Compound; Space group; Theory; Bulk modulus [GPa]
MgZnSe2 (magnesium zinc selenide); R-3m, #166; vdW-DF-cx; 72
Cs2ClBr; P4mm, #99; GGA-PBE; 14